First-principles data

surface decomposition of SiClOH* to SiOH* + Cl* on the Si termination of tetragonal-phase WSi₂(112) | harmonic transition-state theory on RPBE//rev-vdW-DF2 | log10 of the rate constant of the forward reaction in s⁻¹ at 200 °C 9.0 | log10 of the rate constant of the forward reaction in s⁻¹ at 300 °C 9.7 | log10 of the rate constant of the forward reaction in s⁻¹ at 400 °C 10.1
low quartz (silicon(IV) oxide), defect pair of tin replacing silicon and fluorine replacing oxygen, charge +1, atom: Sn with 4 O at 1.88 to 2.24 Å, part of the defect | r2SCAN meta-GGA | ground-state Bader charge of Sn 2.49 e
hydroxylated (0001) surface of hexagonal La₂O₃ with 10.0 OH groups per nm², C atom (in C2H5S; bonded to 2 H, C and S) of the adsorbed product of the step OH* + EtSH → SEt* + H2O, coverage 0.83 per nm² | PBEsol ΔSCF on r2SCAN+rVV10 geometries (remark: its lab check passed, but had no case like this; one of several forms of this termination; the surface is metastable, as it has a lower form; the product may have lower forms; a little less sure, as it converged slowly) | C 1s core ionization energy (relative to the vacuum level of the surface with no adsorbate, calibrated using one experimental peak) 289.29 eV
the aqueous reaction HF + SiH2(OH)(PH2) → SiH2F(OH) + PH3, undissociated molecules at 1 mol/L in pure water, no explicit solvent | ωB97M-V/SMD//B3LYP-D4 (remark: checked against only a few measurements; the continuum hydrates HF too weakly) | ΔrG(25 °C) -122.3 kJ/mol | electronic energy change of the reaction -116.3 kJ/mol
reactant adduct in the vapor-phase protolysis step WCl₅ + CH₃OH → W(CH₃O)Cl₄ + HCl, doublet | r2SCAN-D4//ωB97X-D3(BJ) (remark: not checked against measurements; strong spin-orbit coupling is left out) | relative enthalpy ΔH at 298 K (isolated reactants taken as zero) -80.2 kJ/mol
amorphous In-Ga-Zn oxide (In:Ga:Zn = 2:1:1), O atom (bonded to 2 In and 1 Zn; 3.30 Å from the defect) at an O vacancy holding one H (charge -1; as H on metal; the missing O was bonded to 4 In; nearest metals In at 1.9 Å, In at 2.4 Å, In at 2.7 Å, In at 2.9 Å and In at 3.5 Å) | LAK on r2SCAN geometries (remark: such values missed their lab check; a learned potential made the glass; it may ionize in a larger cell; metals trap two of the electrons, and in HSE06 such forms are almost never as stable as charge +1) | ¹⁷O quadrupole coupling constant (C_Q) -3.61 MHz
reaction TaCl₃(NH₂)(g) → TaCl₂(NH₂)(g) + Cl(g) | ωB97M-V//ωB97X-D3(BJ) (remark: not checked against measurements; a ground state's spin is unsure; spin-contaminated) | dissociation energy at 0 K 4.41 eV
a-SiCN:H with 21 at.% H (modeled as Si₄₆N₃₂C₂₆H₂₈), one NO molecule, at one cell's lowest site, centred 2.41 Å from the nearest atom of the undisturbed glass, closest contact N to H 2.19 Å, at rest | r2SCAN+rVV10 (remark: the glass is a bond-switching model; the search can miss sites where the gas takes an electron or reacts; for the intact gas, which may also react with the glass) | molecular Bader charge -0.05 e | molecular spin population as a fraction of that of the isolated molecule 0.97 | length of the intramolecular bond (r_intra) 1.167 Å | largest atomic displacement u_max (glass atoms only) 0.12 Å | energy cost of deforming the glass 0.01 eV
H interstitial in 3:1:2 (In:Ga:Zn) amorphous In-Ga-Zn oxide, mean over O sites bonded to 1 In + 1 Ga + 2 Zn | r2SCAN meta-GGA (remark: a learned potential made the glass; not checked against measurements) | ΔE relative to the O-site average, q = +1 0.17 eV
gas-phase dissociative electron attachment e⁻ + ZrF(NMe2) → ZrF + NMe2⁻ | B2GP-PLYP-D3(BJ)//ωB97X-D3(BJ) (remark: not checked against measurements; a ground state's spin is unsure; spin-contaminated) | thermodynamic threshold energy at 0 K 3.45 eV
hydroxylated ZnO (wurtzite) (0001), 5.6 bridging OH/nm^2, reaction O-ZnEt* + O → O-Zn(CH2CH2)* + OH (hydrogen abstraction by a radical; following O-H* + ZnEt2 → O-ZnEt* + C2H6; the grafted Zn is bonded to one O and one OH of the surface), 1.08 nm² cell | RPBE//r2SCAN+rVV10 (remark: not checked against measurements; charge probably enters the slab's conduction band, so it's sensitive to the k-mesh and method; the polar slab has an unscreened field) | energy of reaction between isolated reactants and isolated products -0.83 eV | energy change from the separated reactants to the separated products, at the energetically preferred site found -0.88 eV
3C-carborundum, boron replacing silicon, 3C polytype, charge 0, spin 1/2, about C3v symmetry, nucleus: Si with 4 C at 1.86 to 1.90 Å, 1.86 Å from the atom with the most spin, mean of 3 alike | HSE06 hybrid DFT (remark: the isotropic part lacks core polarization) | ²⁹Si isotropic hf coupling (Axx + Ayy + Azz)/3 26.8 MHz | silicon-29 dipolar hyperfine coupling constant (A∥ − A_iso)/2 0.68 MHz
low-density amorphous InGaZnO₄ (5.53 g/cm³), Ga atom (bonded to 4 O; 2.61 Å from the defect) at an O vacancy (charge +2; the missing O was bonded to 1 In and 2 Ga; nearest metals In at 2.1 Å, Ga at 2.6 Å, Ga at 2.6 Å, In at 3.3 Å and Zn at 3.4 Å) | HSE06 on r2SCAN geometries (remark: such values missed their lab check; a learned potential made the glass) | ⁷¹Ga QCC (C_Q) -20.5 MHz
a single Ru adatom on one layer of pseudomorphic Pd on Cu(111) | DFT (PBEsol) (remark: the same calculation in r2SCAN+rVV10 missed its lab check on metal adatoms; a lower site may have been missed; the adatom is metastable, as it's lower once it enters or rearranges the surface; the adatom is partly embedded, or the surface buckles under it; the added element's arrangement is assumed) | atomic adsorption energy with respect to the isolated atom (negative means binding) -4.198 eV
Ti(OMe)4 adsorbed on bare α-Al2O3(0001), coverage 0.73 per nm², intact | ωB97M-V//r2SCAN+rVV10 (remark: not checked against measurements; counts from the monomer, though the vapour can be largely dimers) | energy of adsorption, negative when adsorption is favorable -5.38 eV
amorphous ZrO2 between TiN(001) electrodes with 5.2 more O per nm², Zr atom (bonded to 7 O at 1.99 to 2.79 Å; bonded to the added O; 3.6 Å into the amorphous ZrO2 from the electrode's outer plane) at interstitial O (1.7 Å into the amorphous ZrO2 from the electrode's outer plane) in a stack | LAK ΔSCF on r2SCAN geometries (remark: atoms' shifts narrowly missed their lab check; one small model of the interface; includes a wider rearrangement of the stack; atoms move off their sites; the oxide's binding energies are probably too high) | Zr 3d binding energy relative to gas-phase ZrF₄ (solid referenced to the Fermi level, gas to the vacuum level) -9.49 eV